ordered Ru2Ge0.5Si0.5 [Pmn2_1] was studied in MACE-MPA-0 (machine-learned potential), where its G_Hill equals 97.83 GPa, its Young's modulus (Voigt–Reuss–Hill average) equals 263.8 GPa and its highest Γ-point phonon frequency of the simulation cell equals 324.9 cm-1.
Within MACE-MPA-0 (machine-learned potential), Ti5Pd3Si8 [Pm] is found to have a G_Hill of 43.69 GPa and a Young's modulus (Voigt–Reuss–Hill average) of 117.6 GPa.
Mg3Zn2CdTe6 [P31m] was studied in PET-OMat-S (machine-learned potential), where its G_Hill equals 14.77 GPa, its Young's modulus (Voigt–Reuss–Hill average) equals 38.99 GPa, its highest Γ-point phonon frequency of the simulation cell equals 248.3 cm-1, its alloy formation enthalpy from the P3m1 parent compounds MgZnTe2 and MgCdTe2 equals -3.161 meV per atom, its Poisson's ratio (Hill) equals 0.320 and its aggregate compressional wave velocity VP equals 3.515 km s⁻¹.
Within PET-OMat-S (machine-learned potential), MnFe2CoNi2 [P2/m] is found to have a G_Hill of 62.23 GPa and a Young's modulus (Voigt–Reuss–Hill average) of 165.6 GPa.
AlGaO3 [R3c] was studied in MACE-MPA-0 (machine-learned potential), where its G_Hill equals 116.4 GPa, its Young's modulus (Voigt–Reuss–Hill average) equals 296.7 GPa, its elastic tensor component C11 equals 408.0 GPa, its elastic tensor component C12 equals 165.6 GPa, its elastic tensor component C13 equals 119.4 GPa and its elastic tensor component C33 equals 360.5 GPa.
Sc3In2GaN6 [C2/m] was studied in PBEsol, where its G_Hill equals 108.4 GPa, its Young's modulus (Voigt–Reuss–Hill average) equals 275.7 GPa, its highest Γ-point phonon frequency of the simulation cell equals 610.4 cm-1, its alloy formation enthalpy from the R-3m parent compounds ScInN2 and ScGaN2 equals 20.39 meV per atom, its Poisson's ratio (Hill) equals 0.272 and its aggregate compressional wave velocity VP equals 7.397 km s⁻¹.
ScAl2In3N6 [P2/m] was studied in PET-OMat-S (machine-learned potential), where its G_Hill equals 105.1 GPa, its Young's modulus (Voigt–Reuss–Hill average) equals 264.4 GPa, its highest Γ-point phonon frequency of the simulation cell equals 660.8 cm-1, its Poisson's ratio (Hill) equals 0.258, its aggregate compressional wave velocity VP equals 7.080 km s⁻¹ and its transverse sound velocity vt of the polycrystalline aggregate equals 4.044 km s⁻¹.
Within MACE-MPA-0+D3(BJ) (machine-learned potential), HfSnO4 [Pmn21] is found to have a G_Hill of 94.15 GPa, a Young's modulus (Voigt–Reuss–Hill average) of 244.1 GPa, a Poisson's ratio (Hill) of 0.297, an aggregate compressional wave velocity VP of 6.373 km s⁻¹, a transverse sound velocity vt of the polycrystalline aggregate of 3.427 km s⁻¹ and a θD from elastic constants of 491.2 K.
Within SevenNet-0 (machine-learned potential), ScHf2C3 [P-3m1] is found to have a G_Hill of 135.7 GPa, a Young's modulus (Voigt–Reuss–Hill average) of 341.1 GPa, an elastic tensor component C11 of 411.6 GPa, an elastic tensor component C12 of 140.8 GPa, an elastic tensor component C13 of 155.1 GPa and an elastic tensor component C33 of 383.6 GPa.
InN [F-43m] was studied in PET-OMat-S+D3(BJ) (machine-learned potential), where its G_Hill equals 54.53 GPa, its Young's modulus (Voigt–Reuss–Hill average) equals 143.0 GPa, its elastic tensor component C11 equals 167.7 GPa, its elastic tensor component C12 equals 105.7 GPa, its elastic tensor component C44 equals 79.64 GPa and its Poisson's ratio (Hill) equals 0.311.
Ga2Al2Sb3As [Fmm2] was studied in PET-OMAD-S (machine-learned potential), where its G_Hill equals 30.28 GPa, its Young's modulus (Voigt–Reuss–Hill average) equals 76.56 GPa, its highest Γ-point phonon frequency of the simulation cell equals 333.4 cm-1 and its alloy formation enthalpy from the P-4m2 parent compounds GaAlSb2 and GaAlAs2 equals 9.928 meV per atom.
VTaC2 [P4/mmm] was studied in SevenNet-l3i5 (machine-learned potential), where its G_Hill equals 152.2 GPa, its Young's modulus (Voigt–Reuss–Hill average) equals 393.8 GPa, its elastic tensor component C11 equals 510.7 GPa, its elastic tensor component C12 equals 256.8 GPa, its elastic tensor component C13 equals 161.3 GPa and its elastic tensor component C33 equals 691.0 GPa.
Within PBE+D3(BJ), SeS5 [P1] is found to have a G_Hill of 9.74 GPa, a Young's modulus (Voigt–Reuss–Hill average) of 24.50 GPa, a Poisson's ratio (Hill) of 0.258, an aggregate compressional wave velocity VP of 3.283 km s⁻¹, a transverse sound velocity vt of the polycrystalline aggregate of 1.875 km s⁻¹ and a θD from elastic constants of 215.3 K.
Within PET-OMat-S (machine-learned potential), Ba2Mg3Hf2Co2 [P2/m] is found to have a G_Hill of 19.77 GPa, a Young's modulus (Voigt–Reuss–Hill average) of 50.89 GPa, a highest Γ-point phonon frequency of the simulation cell of 219.3 cm-1, a Poisson's ratio (Hill) of 0.287, an aggregate compressional wave velocity VP of 3.309 km s⁻¹ and a transverse sound velocity vt of the polycrystalline aggregate of 1.808 km s⁻¹.
Within MACE-MPA-0 (machine-learned potential), Ga2ScAl3B2N8 [Cm] is found to have a G_Hill of 104.3 GPa, a Young's modulus (Voigt–Reuss–Hill average) of 265.2 GPa, a highest Γ-point phonon frequency of the simulation cell of 798.4 cm-1, a Poisson's ratio (Hill) of 0.272, an aggregate compressional wave velocity VP of 8.936 km s⁻¹ and a transverse sound velocity vt of the polycrystalline aggregate of 5.004 km s⁻¹.
Within PET-OMAD-S (machine-learned potential), ordered In0.6Ga0.4P [I-4m2] is found to have a G_Hill of 34.19 GPa, a Young's modulus (Voigt–Reuss–Hill average) of 88.13 GPa, an elastic tensor component C11 of 123.6 GPa, an elastic tensor component C12 of 29.74 GPa, an elastic tensor component C13 of 54.18 GPa and an elastic tensor component C33 of 102.8 GPa.